crystal	case	functional	remark	free-to-bound emission peak (radiative electron capture, initial q = +2) [eV]
4H-SiC	bismuth incorporated on the carbon sublattice, on the 2b site with 4 Si neighbours at a mean 1.88 Å	r2SCAN with HSE06 band edges	such peaks were too low in GaN; this method missed its lab check on levels	2.53